First-principles data

* VAu5 [P2/m]: HSE ΔEf -0.13 eV/atom